Computed values

An In atom (with a share of the trapped electrons; neighbours O at 2.10, 2.15, 2.24 and 2.41 Å; nearest metal In at 2.81 Å; 2.6 Å from the defect) at interstitial H (charge -1; as a hydroxyl; nearest metals Ga at 2.4 Å, In at 2.5 Å, In at 2.6 Å, In at 2.6 Å and In at 2.9 Å) in non-crystalline In-Ga oxide of metal composition In:Ga = 2:1 was studied in LAK ΔSCF on r²SCAN geometries (remark: not checked against measurements; a learned potential made the glass; it may ionize in a larger cell; metals trap two of the electrons, and in HSE06 such forms are almost never as stable as charge +1; without the cell's charged background, about 0.2 eV higher per unit of positive charge), where its EB(In 3d) − ⟨EB(In 3d, defect-free film)⟩ equals -0.72 eV.

Within r²SCAN, an O atom (bonded to 3 In and 1 Zn; 3.44 Å from the defect) at interstitial H (charge +1; as a hydroxyl; nearest metals Ga at 2.5 Å, Zn at 2.6 Å, In at 3.0 Å, Zn at 3.0 Å and Zn at 3.1 Å) in amorphous In-Ga-Zn oxide (In:Ga:Zn = 1:3:6) (remark: such values missed their lab check; a learned potential made the glass) is found to have a ¹⁷O NMR quadrupolar coupling parameter C_Q of -2.78 MHz and an EFG tensor asymmetry of 0.36.

The complex formed by carbon on the boron site and magnesium on the boron site in zinc-blende BN (charge -1, spin 1/2, about C1 symmetry) was studied in HSE (remark: this charge is never the stable one), where its total spin population on the B atoms equals 0.17 electrons, its total spin population on the C atoms equals 0.56 electrons, its total spin population on the Mg atoms equals 0.01 electrons and its total spin population on the N atoms equals 0.26 electrons.

Within rev-vdW-DF2, the dissociation of adsorbed CH3C(CH3)O into adsorbed CH3C(CH2)O and H on W(110) (remark: this method missed its lab check) is found to have an activation barrier relative to the adsorbed reactant of 0.46 eV and a transition-state energy relative to the gas-phase reactant of -1.50 eV.

thermal ALD of CoSi on Co/Si-terminated CoSi(100) from Co(iPr-amd)2, then Si2H6 (doses: 10 Pa for 2 s then 100 Pa for 10 s, with 5 s purges, iPr-amd: N,N'-diisopropylacetamidinate) was studied in a mean-field microkinetic model on r²SCAN+rVV10//rev-vdW-DF2 (worse than guessing on published processes) (remark: this model missed its lab check; growth from the precursor alone may be false; the precursor already loosens a ligand as it lands; the model has no sink for the precursor's carbon, so any that stays limits growth; the precursor may be bound too weakly, as this method favours another spin; the slab's lower magnetic state isn't used; no growth of CoSi, with solid Si3N4 favoured; that may be false, as this functional puts deposition too far uphill), where its net GPC (Co, 100 °C) equals 0.042 atoms/nm², its net GPC (Si, 100 °C) equals 0.084 atoms/nm², its net GPC (Co, 200 °C) equals 0.00 atoms/nm² and its net GPC (Si, 200 °C) equals 0.00 atoms/nm².

Within HSE06-D3(BJ)//r²SCAN+rVV10, the reaction Zn* + N2H4(g) → Zn(N2H4)* at a top Zn atom (originally bonded to 5 F) on ZnF2(110) surface (1.65 nm² cell) (remark: not checked against measurements) is found to have a ligand uptake energy (negative = exothermic) of -2.11 eV.

Within RPBE//r²SCAN+rVV10, the etch step (*O)SiF3 + HF(g) + H2O(g) → *OH + H2O(g) + SiF4(g) (HF breaking the last Si-O back bond, with H2O as the proton's relay; once the site has reacted with 2 HF) on α-cristobalite SiO2(101) at 4.9 NH2/nm² (1.63 nm² cell) (remark: not checked against measurements; a better way to the gas may need less; the surface is metastable, as it has a lower form) is found to have a desorption energy E_des of both gas-phase products of -0.13 eV.

An O atom (bonded to 3 Ga; 3.06 Å from the defect) at an O vacancy (charge 0; the missing O was bonded to 2 Ga and 1 Zn; nearest metals Ga at 1.5 Å, Ga at 1.7 Å, Zn at 2.6 Å, Zn at 3.2 Å and Ga at 3.6 Å) in non-crystalline Ga-Zn oxide of metal composition Ga:Zn = 2:1 was studied in r²SCAN (remark: not checked against measurements; a learned potential made the glass; with the core hole its sign may differ), where its ΔEB(O 1s, initial state) with respect to the pristine-film O average equals 0.21 eV and its O 1s binding energy shift in the initial-state approximation, relative to the same atom without the defect equals -0.16 eV.

Within r²SCAN, C on O's site next to Ga on In's site in bixbyite In2O3 in Ia-3 (charge +2, C1 symmetry, further mode above the host's phonon bands: the only one, largest on an O with 1 Ga and 3 In as neighbours) is found to have a harm. freq. of 649 1/cm.

the gas-phase reaction Ti(CH3)Cl3 + HI → Ti(CH3)Cl2I + HCl was studied in transition-state theory with Eckart tunneling on CCSD(T)//ωB97X-D3(BJ) (remark: the same calculation in ωB97M-V missed its lab check on rates; its basis overbinds saddles with such heavy atoms, so the barrier is probably too low), where its log10 of the high-pressure-limit rate constant (cm³ molecule⁻¹ s⁻¹) at 100 °C equals -21.0, its log10 of the high-pressure-limit rate constant (cm³ molecule⁻¹ s⁻¹) at 200 °C equals -19.3, its log10 of the high-pressure-limit rate constant (cm³ molecule⁻¹ s⁻¹) at 300 °C equals -18.1 and its log10 of the high-pressure-limit rate constant (cm³ molecule⁻¹ s⁻¹) at 400 °C equals -17.3.

Within r²SCAN, Fd-3m Ge with [Zn_Ge] = 1.4×10²¹ cm⁻³ (3.12% of lattice sites) (periodic array of neutral dopants, at the undoped r2SCAN lattice, no spin-orbit coupling, conduction band edge taken at L) (remark: the same calculation in HSE06 missed its lab check) is found to have a rigid-band blue shift of the absorption edge of the undoped host at the same hole density of 1.310 eV, a Drude effective mass for an equal density of holes in the rigid bands of the undoped host of 0.359 m_e and a rigid-band unscreened plasma energy of the pristine host at equal hole density of 3.24 eV.

Within optB86b-vdW on r²SCAN geometries, silver on the scandium site in cubic ScAl in No. 221 (rich limits set by the pure elements or spontaneous vacancies, ignoring other compounds) (remark: not checked against measurements) is found to have an Ag impurity formation energy in the Sc-rich limit, referenced to bulk Ag of 0.87 eV and an Ag impurity formation energy in the Al-rich limit, referenced to bulk Ag of -0.08 eV.

Within DD-RSH-CAM, antimony on the germanium site in alpha-GeSe in No. 62 (remark: this method missed its lab check) is found to have a (1+/1-) thermodynamic transition level below the conduction band edge of 0.20 eV.

Within LAK on r²SCAN geometries, an O atom (bonded to 3 In and 1 Ga; 3.56 Å from the defect) at interstitial H (charge +1; as a hydroxyl; nearest metals In at 2.5 Å, In at 2.5 Å, In at 2.8 Å, In at 3.0 Å and In at 3.3 Å) in amorphous oxide with a metal composition of In:Ga:Zn = 4:1:1 (remark: such values missed their lab check; a learned potential made the glass) is found to have a ¹⁷O NMR quadrupolar coupling parameter C_Q of -2.71 MHz.

Within RPBE on r²SCAN geometries, Zr-site Si in amorphous ZrB2 (mean over sites) (remark: not checked against measurements; a learned potential made the glass; some hops differ from the host atom's; sites were chosen for an easy hop of the host's atom) is found to have an impurity–vacancy binding energy with a neighboring V_Zr (positive values mean attraction) of 0.23 eV.

polar orthorhombic (Pca21) ZrO2 with Mg on 6.25% of the cation sites and compensating vacancies on 3.12% of the O sites (clamped to the polar phase's (001) plane at 0% biaxial strain, in its own lowest orientation, one quasi-random Zr30Mg2O62 cell) was studied in r²SCAN+rVV10 (remark: the best-oriented polar phase is strongly distorted), where its mean atomic charge of Mg from Bader analysis equals 1.76 e, its mean atomic charge of Zr from Bader analysis equals 2.68 e and its mean atomic charge of O from Bader analysis equals -1.36 e.

Within PBEsol on HSE06 geometries, Cr on C's site in C in Fd-3m (charge -1, spin 1/2, about D2d symmetry, nucleus: Cr with 12 C at 1.78 to 2.57 Å, part of the defect and with the most spin) (remark: transition-metal guests' couplings missed their lab check; the orbital term is left out, and may be large) is found to have an anisotropic hyperfine constant b of ⁵³Cr (A∥ = a + 2b) of -20.9 MHz.

Within HSE06 on r²SCAN geometries, a Zn atom (bonded to 4 O; 3.70 Å from the defect) at an O vacancy holding one H (charge -1; as H on metal; the missing O was bonded to 4 In; nearest metals In at 1.7 Å, In at 2.4 Å, In at 2.5 Å, In at 2.5 Å and Zn at 2.8 Å) in non-crystalline In-Zn oxide of metal composition In:Zn = 2:1 (remark: such values missed their lab check; a learned potential made the glass; it may ionize in a larger cell; metals trap two of the electrons, and in HSE06 such forms are almost never as stable as charge +1; includes a lasting rearrangement of the glass) is found to have an electric quadrupole interaction constant C_Q(⁶⁷Zn) of -14.8 MHz.

Ru(Me-amd)2(CO)2 adsorbed on Ru(10-15) precovered with 10.6 B per nm² (1.69 nm² cell, Me-amd: N,N'-dimethylacetamidinate) was studied in rev-vdW-DF2 (remark: this method missed its lab check on clean surfaces; the surface itself rearranges; a bond is so stretched that an adsorbate may be little more than its pieces; the search may have missed a lower arrangement of the layer), where its adsorption energy (negative values indicate binding) equals -3.37 eV.

Within G0W0@ωB97X-D3(BJ)//ωB97X-D3(BJ), gaseous Sc(MeCp) (name: (methylcyclopentadienyl)scandium) (remark: not checked against measurements) is found to have an EB of occupied level 7 (numbered from the HOMO, degenerate levels grouped) of 12.8 eV, an EB of occupied level 8 (numbered from the HOMO, degenerate levels grouped) of 13.5 eV, an EB of occupied level 9 (numbered from the HOMO, degenerate levels grouped) of 14.7 eV, an EB of occupied level 10 (numbered from the HOMO, degenerate levels grouped) of 14.7 eV, an EB of occupied level 11 (numbered from the HOMO, degenerate levels grouped) of 16.7 eV and an EB of occupied level 12 (numbered from the HOMO, degenerate levels grouped) of 17.6 eV.

the [Mn(C2H5O7P2)(OH)(H2O)3]⁻ anion in water (octahedral, quintet, ligand bound by 2 phosphoryl O, protonated at alcohol O and phosphoryl O; ligand, in any protonation state: 1-hydroxyethane-1,1-diphosphonate) was studied in ωB97M-V/SMD//B3LYP-D4 with no outer waters, where its E_HOMO equals -9.824 eV, its orbital energy of the possibly diffuse LUMO equals -0.624 eV, its solvation energy from a continuum solvent model equals -354.6 kJ mol⁻¹ and its dipole moment in the center-of-mass frame equals 12.06 D.

the gas-phase insertion SiCl(CH3)3 + SiF2 → CH3Si(CH3)2SiClF2 was studied in ωB97X-D3(BJ), where its separation in the product of the silicon and chlorine atoms whose bond was cleaved equals 3.61 Å, its Si–Cl Mayer bond order in the product (broken bond) equals 0.02, its Si-Si distance (new bond in the product) equals 2.32 Å, its Si-Si Mayer bond order (new bond in the product) equals 0.90, its newly formed Si–Cl bond distance in the product equals 2.05 Å and its Mayer bond index for the Si-Cl bond formed in the product equals 1.17.

Within r²SCAN+rVV10 on r²SCAN geometries, the recoil ejection of O from the surface of initially bare cubic TaN(100), then modified (N replaced by O: 2.6 per nm²) (kick along the outward normal to the O atom, which has 1 O-Ta bond to the surface and is outermost, 0.77 nm² cell at 0 K) (remark: not checked against measurements) is found to have an energy to remove a neutral O atom to infinity without relaxation of 8.72 eV.

interstitial O near the interface of Al2O3 on cation-terminated In0.5Ga0.5As(001) (0.7 Å into the In0.5Ga0.5As from interface 2, the lower cation-terminated (001) face of In0.5Ga0.5As against Al2O3, bonded to 1 Al + 1 Ga + 1 In at charge 0, bonded to 1 Al + 1 Ga at charge -2) was studied in TASK (remark: one site in one model; one charge is only metastable; the defect moves or rebonds away from this site; not converged with the cell's size; the same calculation in HSE06 missed its lab check), where its Fermi level position above the In0.5Ga0.5As VBM where the stable charge state changes between -1 and -2 equals -0.06 eV.

A primary knock-on indium atom in cubic InP in No. 216 (bonded to 4 P, 144-atom cell at 0 K, kicked along [-1 -0.72 0.65], 11° from pointing at a bonded neighbour, on a line that passes 0.5 Å from the P atom 2.5 Å ahead, one trajectory after a recoil of 17.2 eV) was studied in r²SCAN molecular dynamics, where its instantaneous KE of the primary recoil (t = 73.48 fs) equals 2.29 eV, its instantaneous KE of the primary recoil (t = 110.25 fs) equals 1.04 eV, its instantaneous KE of the primary recoil (t = 166.73 fs) equals 0.36 eV, its instantaneous KE of the primary recoil (t = 251.06 fs) equals 0.13 eV, its instantaneous KE of the primary recoil (t = 370.88 fs) equals 0.92 eV and its instantaneous KE of the primary recoil (t = 557.96 fs) equals 1.76 eV.

An O atom (bonded to 2 In and 2 Zn; to 2 In and 1 Zn without the defect; 2.55 Å from the defect) at interstitial H (charge -1; as H on metal; nearest metals In at 1.8 Å, Zn at 1.9 Å, Zn at 2.1 Å, In at 2.9 Å and In at 2.9 Å) in non-crystalline In-Zn oxide of metal composition In:Zn = 1:2 was studied in LAK on r²SCAN geometries (remark: such values missed their lab check; a learned potential made the glass; usually not the lowest form at this charge), where its ¹⁷O NMR quadrupolar coupling parameter C_Q equals 2.26 MHz.

a vacancy on the Si site near the Al2O3-on-4H-SiC(0001) interface (1.4 Å into the 4H-SiC from interface 2, the C face, (000-1), of 4H-SiC against Al2O3, at a site bonded to 4 C) was studied in HSE (remark: one site in one model; the defect moves or rebonds away from this site; includes a wider rearrangement of the stack; not converged with the cell's size; this method missed its lab check), where its ε(+2/0) − E_VBM, 4H-SiC equals 2.81 eV, its +2/0 charge-transition level with respect to the 4H-SiC CBM, positive below it equals 0.33 eV, its (+2/0) charge transition level above the a-Al2O3 VBM equals 5.28 eV and its (+2/0) charge transition level below the CBM of amorphous Al2O3 equals 0.15 eV.

Silver on the zinc site in tetragonal ordered Mg0.5Zn0.5Se in No. 115 (an ordered alloy) was studied in DD-RSH-CAM (remark: a lower state may be missing; this method missed its lab check on levels), where its ZPL energy for electron capture by the 0 charge state equals 2.77 eV, its lattice relaxation energy for electron capture by the 0 charge state equals 0.26 eV, its mean phonon energy of the q → q − 1 electron-capture transition with q = 0 equals 31 meV, its lower bound on the Huang–Rhys factor S for electron capture in charge state 0 equals 8.5, its classical nonradiative multiphonon (NMP) barrier for electron capture in charge state 0 equals 5.95 eV and its vertical emission energy for radiative electron capture by the 0 state equals 2.51 eV.

Within HSE06-D3(BJ)//r²SCAN+rVV10, the etch step (*N)2(*NH)SiH + HF(g) → (*N)2SiHF···*NH2 (HF adding across the Si-N back bond (to *NH)) on β-Si3N4(0001) slab capped with 6.0 NH2/nm² and 6.0 NH/nm² (1.50 nm² cell) (remark: r2SCAN+rVV10 missed its lab check on barriers; a higher saddle may lie on the way) is found to have an activation barrier relative to the adsorbed reactants of 1.22 eV.

the third intermediate in the aqueous cleavage of the Si-O bond of SiF3-OHf(OH)3 (a cluster model of a silicate of Hf) by HF (3 further explicit waters, etchant at 1 mol/L, associative path; at this point: adduct) was studied in ωB97M-V/SMD//B3LYP-D4, where its WBI(Si–O_leaving) equals 0.49, its IAO charge on the central Si atom equals 1.99 e and its IAO partial charge of the leaving oxygen atom equals -0.83 e.

Within r²SCAN with a full core hole, an O atom (of a hydroxyl; neighbours Zn at 1.88 Å (which has 4 O), Zn at 1.97 Å (5 O); H at 0.972 Å; 0.97 Å from the defect) at interstitial H (charge +1; as a hydroxyl; nearest metals Zn at 2.3 Å, Zn at 2.5 Å, Zn at 2.8 Å, Ga at 3.1 Å and Zn at 3.1 Å) in amorphous oxide with a metal composition of In:Ga:Zn = 3:1:2 (1 eV broadening, energy scale calibrated to ZnO's measured peak) (remark: not checked against measurements; a learned potential made the glass) is found to have an absolute height of the 1st of 2 peaks in the oxygen K-edge absorption spectrum of 1.62 Mb and an oxygen K-edge photoabsorption cross section at peak 2 of 2 of 0.45 Mb.

The complex formed by tungsten on the hafnium site and yttrium on the hafnium site in m-HfO2 (charge 0, spin 1/2, about C1 symmetry, nucleus: O with 1 W at 1.96 Å, 1 Hf at 2.04 Å and 1 Y at 2.19 Å, 1.96 Å from the atom with the most spin) was studied in HSE, where its smallest-magnitude principal value of the ¹⁷O hyperfine tensor equals 5.67 MHz, its oxygen-17 hyperfine interaction tensor eigenvalue with the middle absolute value equals 6.50 MHz, its oxygen-17 hyperfine interaction tensor eigenvalue farthest from zero equals -6.79 MHz and its core-polarisation term of the isotropic ¹⁷O HFCC equals 1.19 MHz.